Ti4RhCo in P4/mmm, #123 by r2SCAN -> net magnetization 0.08 μ_B/atom
AlInGa6As2Sb6 in Cm by PBEsol -> density of states within about 0.4 eV of the Fermi energy 0.067 states/eV per atom, energy relative to the composition-weighted average of InGa3AsSb3 and AlGa3AsSb3 in their P3m1 forms -0.275 meV/atom